| Crystal | Case | Method | Remark | Spin-spin contribution to the zero-field splitting D [MHz] | Spin-spin ZFS parameter abs(E_SS) [MHz] |
|---|---|---|---|---|---|
| 4H-silicon carbide | cadmium substituting for silicon, 4H polytype, charge +1, spin 3/2, on the hexagonal site of Si, about C3v symmetry | r2SCAN on HSE06 geometries | such values missed their lab check; not corrected for spin contamination; values under 150 MHz may be the supercell's | 93 | 0.00 |